First-principles data

fluorinated wurtzite ZnO(10-10), with 11.9 F per nm², C atom (bonded to 2 C and N) of intact adsorbed aniline, coverage 0.75 per nm² by PBEsol ΔSCF on r²SCAN+rVV10 geometries (remark: not checked against measurements; the surface is metastable, as it has a lower form; a bond of the surface opens) → C 1s core-level shift relative to C bonded to N and 2 C in gas-phase aniline 0.75 eV
aminated m-HfO₂(001) (3.8 μ-NH₂ nm⁻², 3.8 μ-OH nm⁻²), C atom (in C5HF6O2; bonded to 3 F and C; one of 2 alike) of reacted hexafluoroacetylacetone (enol) (split into C5HF6O2 (on Hf) and H (on O)), θ = 0.95 nm⁻² by HSE06 ΔSCF on r²SCAN+rVV10 geometries (remark: not checked against measurements; the surface is metastable, as it has a lower form; other products may be lower; less sure, as electrons probably drifted into a level that the hole pulls down) → carbon 1s core-level shift relative to C bonded to 3 F and C in hexafluoroacetylacetone vapour, averaged over 2 such atoms -2.09 eV
Ir(111) (clean surface), C atom (in C11H10Co2O5; bonded to H, C and 2 Co) of the adsorbed product of the step CCTBA → CO* + C11H10Co2O5* (CCTBA dissociates at its Co-C bond), θ = 0.98 nm⁻² by r²SCAN ΔSCF on r²SCAN+rVV10 geometries (remark: not checked against measurements; the product may have lower forms; a charge-transfer final state, so the main line may lie higher) → core-level C 1s binding-energy shift (relative to C bonded to H, C and 2 Co in gaseous CCTBA, after adding the adsorbate-free surface's work function) -1.27 eV, final-state (screening) part of the C 1s shift (relative to C bonded to H, C and 2 Co in gaseous CCTBA, after adding the adsorbate-free surface's work function) -1.96 eV
clean RuAl(110), C atom (in C14H17Ru; bonded to H, 2 C and Ru, and to Ru of the surface) of reacted Ru(EtCp)2 (split into C14H17Ru (on Al and Ru) and H (on Ru)), θ = 1.00 nm⁻² by r²SCAN ΔSCF on r²SCAN+rVV10 geometries (remark: not checked against measurements; other products may be lower) → core-level C 1s binding-energy shift (relative to C bonded to H, 2 C and Ru in gaseous Ru(EtCp)2, the lower in binding energy of 2 such, after adding the adsorbate-free surface's work function) -0.61 eV, initial-state part of the C 1s shift (relative to C bonded to H, 2 C and Ru in gaseous Ru(EtCp)2, the lower in binding energy of 2 such, after adding the adsorbate-free surface's work function) 1.91 eV, final-state (screening) part of the C 1s shift (relative to C bonded to H, 2 C and Ru in gaseous Ru(EtCp)2, the lower in binding energy of 2 such, after adding the adsorbate-free surface's work function) -2.52 eV
W(110) (clean surface), C atom (bonded to H and 2 C, and to W of the surface; C-C 1.50 to 1.52 Å, C-surface W 2.24 Å; one of 2 alike) of intact adsorbed RuCp2, θ = 0.88 nm⁻² by PBEsol ΔSCF on r²SCAN+rVV10 geometries (remark: not checked against measurements; partly dissociated, with a bond stretched by over 18%) → C 1s CLS (reference: C bonded to H, 2 C and Ru in RuCp2 gas, adsorbate-free surface WF added) -1.39 eV
4H-SiC, silicon-site magnesium paired with a carbon-on-silicon antisite, 4H polytype, charge -2, on the Si site with 4 C at 1.88 to 1.89 Å, atom: C with 3 Si at 1.80 to 1.81 Å and 1 Mg at 2.08 Å, 2.1 Å from the defect by HSE06 ΔSCF on r²SCAN geometries (remark: such values missed their lab check) → C 1s binding energy shift with respect to the corresponding site in the pristine bulk -2.06 eV, ΔE_B(C 1s) relative to the perfect-crystal C site average -2.09 eV
Rh(111) (clean surface), C atom (bonded to N and 3 C) of intact adsorbed tBuNH2, θ = 1.01 nm⁻² by PBEsol ΔSCF on r²SCAN+rVV10 geometries (remark: not checked against measurements; the hole is probably overscreened in this small cell) → core-level C 1s binding-energy shift (relative to C bonded to N and 3 C in gaseous tBuNH2, after adding the adsorbate-free surface's work function) -0.05 eV
clean anatase TiO₂(101) surface, C atom (bonded to 3 H and C; one of 3 alike) of intact adsorbed AlEt3, θ = 0.86 nm⁻² by PBEsol ΔSCF on r²SCAN+rVV10 geometries (remark: not checked against measurements; at best metastable, as a reacted form is lower) → C 1s XPS chemical shift vs. C bonded to 3 H and one C in gaseous triethylaluminium -0.89 eV
adsorbate-free hexagonal La₂O₃(0001), C atom (in C4F3; bonded to 2 C and F) of reacted hexafluorobutadiene (split into 3 × F (on La) and C4F3 (on La and O)), θ = 0.83 nm⁻² by r²SCAN ΔSCF on r²SCAN+rVV10 geometries (remark: not checked against measurements; other products may be lower; a little less sure, as it converged slowly) → C 1s BE shift referenced to C bonded to 2 C and F in gas-phase C₄F₆ -1.86 eV, final-state (screening) part of the C 1s shift (relative to C bonded to 2 C and F in gaseous C4F6) -1.50 eV
dried amorphous SiO₂ surface with strained, exposed Si and a free OH density of 1.4 nm⁻², C atom (bonded to 3 H and C; 0.4 Å below the adsorbate-free surface's top heavy atom; one of 2 alike) of intact adsorbed AlEt3, θ = 0.69 nm⁻² by r²SCAN ΔSCF on r²SCAN+rVV10 geometries (remark: not checked against measurements; one small patch, and a learned potential made the glass; the surface is metastable, as it has a lower form; at best metastable, as a reacted form is lower) → C 1s XPS chemical shift vs. C bonded to 3 H and one C in gaseous triethylaluminium -0.77 eV, C 1s initial-state shift with respect to C bound to 3 H and C in the gas-phase AlEt3 molecule 0.13 eV, final-state (screening) contribution to the C 1s binding-energy shift relative to C bonded to 3 H and C in gaseous AlEt3 -0.90 eV
β-Si3N4(0001) with 6.0 NH2 and 6.0 NH per nm², C atom (in a molecule with no bond to the surface; bonded to 3 H and N; one of 8 alike) of intact adsorbed Sn(NMe2)4, coverage 0.67 per nm² by HSE06 ΔSCF on r²SCAN+rVV10 geometries (remark: not checked against measurements) → carbon 1s binding energy minus that of carbon bonded to 3 hydrogen atoms and one nitrogen atom in gaseous Sn(NMe2)4 -0.49 eV
pristine α-Al₂O₃(0001), C atom (bonded to 3 H and C; one of 2 alike) of intact adsorbed HNEt2, θ = 0.73 nm⁻² by r²SCAN ΔSCF on r²SCAN+rVV10 geometries (remark: not checked against measurements) → core-level C 1s binding-energy shift (relative to C bonded to 3 H and C in gaseous HNEt2) -0.32 eV, initial-state part of the C 1s shift (relative to C bonded to 3 H and C in gaseous HNEt2) 0.59 eV, final-state (screening) part of the C 1s shift (relative to C bonded to 3 H and C in gaseous HNEt2) -0.91 eV
hydroxylated β-Ga₂O₃(010) surface with 5.8 terminal and 5.8 bridging OH groups per nm², C atom (in C4H10Ga; bonded to 3 H and C; C-C 1.53 Å) of the adsorbed product of the step O-H* + GaEt3 → O-GaEt2* + C2H6, θ = 0.73 nm⁻² by HSE06 ΔSCF on r²SCAN+rVV10 geometries (remark: not checked against measurements; the product may have lower forms) → C 1s BE shift from TEGa vapor (reference atom: C bonded to 3 H and C) -0.40 eV
clean Si₀.₅Ge₀.₅(100)-p(2×2) with buckled dimers, C atom (in C6H18N3Sn; bonded to 3 H and N; one of 6 alike) of reacted Sn(NMe2)4 (split into C6H18N3Sn (on Ge and Si) and C2H6N (on Si)), θ = 0.82 nm⁻² by r²SCAN ΔSCF on r²SCAN+rVV10 geometries (remark: not checked against measurements; one random arrangement of the alloy; other products may be lower) → carbon 1s binding energy minus that of carbon bonded to 3 hydrogen atoms and one nitrogen atom in gaseous Sn(NMe2)4 -0.50 eV, initial-state C 1s binding-energy shift vs. C bound to 3 H and N in gas-phase TDMASn 1.29 eV, ΔBE_FS(C 1s) vs. C bonded to 3 H and N in gas-phase Sn(N(CH3)2)4 -1.79 eV
clean AlN(10-10), C atom (bonded to H and 2 C; one of 5 alike) of intact adsorbed aniline, θ = 1.08 nm⁻² by HSE06 ΔSCF on r²SCAN+rVV10 geometries (remark: not checked against measurements) → C 1s core-level shift (CLS) vs. C bonded to H and 2 C in gas-phase aniline, averaged over 5 such atoms 0.44 eV
Cu(111) (clean surface), C atom (bonded to 3 H and C; one of 3 alike) of intact adsorbed tBuNH2, θ = 1.14 nm⁻² by RPBE ΔSCF on r²SCAN+rVV10 geometries (remark: not checked against measurements; the hole is probably overscreened in this small cell) → core-level C 1s binding-energy shift (relative to C bonded to 3 H and C in gaseous tBuNH2, after adding the adsorbate-free surface's work function) -0.78 eV
Ta(110) (clean surface), C atom (in C2H6Ga; bonded to 3 H and Ga) of the adsorbed product of the step GaMe3 → GaMe2* + Me*, θ = 0.81 nm⁻² by RPBE ΔSCF on r²SCAN+rVV10 geometries (remark: not checked against measurements; the product may have lower forms) → ΔBE(C 1s) vs. C bonded to 3 H and Ga in GaMe3(g) (adsorbate-free surface work function added) -1.24 eV
gaseous tricarbonyl(nitrosyl)cobalt (Co(CO)3(NO)), C atom (bonded to O and Co; one of 3 alike), isolated molecule by all-electron r²SCAN ΔSCF on r²SCAN+rVV10 geometries → C 1s XPS peak shift in binding energy, referenced to C with 4 bonded H neighbours in CH₄ vapour 3.00 eV
Mo(110) (clean surface), C atom (bonded to 3 C, and to Mo of the surface) of intact adsorbed Pt(MeCp)Me3, θ = 0.89 nm⁻² by RPBE ΔSCF on r²SCAN+rVV10 geometries (remark: not checked against measurements; partly dissociated, with a bond stretched by over 18%) → core-level C 1s binding-energy shift (relative to C bonded to 3 C and Pt in gaseous Pt(MeCp)Me3, after adding the adsorbate-free surface's work function) -1.33 eV
bare Cu2O(111), C atom (in C5HF6O2; bonded to O and 2 C; one of 2 alike) of reacted hexafluoroacetylacetone (enol) (split into C5HF6O2 (on Cu) and H (on O)), coverage 0.81 per nm² by PBEsol ΔSCF on r²SCAN+rVV10 geometries (remark: not checked against measurements; another termination may be more stable; the surface is metastable, as it has a lower form; includes a rearrangement of the slab; other products may be lower; less sure, as electrons probably drifted into a level that the hole pulls down) → core-level C 1s binding-energy shift (relative to C bonded to O and 2 C in gaseous Hhfac, a mean over 2 such atoms) -2.97 eV
hydroxylated monoclinic ZrO2(-111), with 4.5 bridging OH per nm², C atom (bonded to H and 2 C; one of 2 alike) of intact adsorbed pyrrole, coverage 0.75 per nm² by HSE06 ΔSCF on r²SCAN+rVV10 geometries (remark: not checked against measurements) → core-level C 1s binding-energy shift (relative to C bonded to H and 2 C in gaseous pyrrole) -0.76 eV
structurally distorted (100)-oriented cubic TaN with a bare surface, C atom (bonded to 2 H, N and C; one of 4 alike) of intact adsorbed Zr(NEtMe)4, θ = 0.65 nm⁻² by PBEsol ΔSCF on r²SCAN+rVV10 geometries (remark: not checked against measurements; the thin slab distorts; the surface is metastable, as it has a lower form; the slab is probably too thin, so it may be 0.4 eV off; the hole is probably overscreened in this small cell) → core-level C 1s binding-energy shift (relative to C bonded to 2 H, N and C in gaseous Zr(NEtMe)4, after adding the adsorbate-free surface's work function) -0.95 eV
bare MgO(100), C atom (bonded to 3 H and C; one of 4 alike) of intact adsorbed SiH2(NEt2)2, coverage 0.57 per nm² by PBEsol ΔSCF on r²SCAN+rVV10 geometries (remark: not checked against measurements) → C 1s CLS referenced to C bonded to 3 H and C in the free SiH2(NEt2)2 molecule -0.73 eV